Simulation summary

Crystal  Space group  Theory  Remark  Formation energy per atom [eV per atom]
Ag2Au  Immm  LDA  doubtful: it includes the strain energy of another functional's geometry  -0.02
YVIr2Al  I-4m2  BEEF-vdW  -  -0.72
ordered YSc0.5Al0.5N2  Pmmm  vdW-DF3-opt1  doubtful: it includes the strain energy of another functional's geometry  -1.66
PdRb2AsP  P21/m  optB88-vdW  doubtful: it includes the strain energy of another functional's geometry  -0.56
Zn4PbS4Te  R3m  MACE-MPA-0 (machine-learned potential)  -  -0.59
Ga2PtCuSr  I-4m2  PET-OMat-S (machine-learned potential)  -  -0.54
AlHf2N3  Immm  PET-OMat-S (machine-learned potential)  -  -1.46
Y2Ir3Zn  R-3m  N12  -  -0.70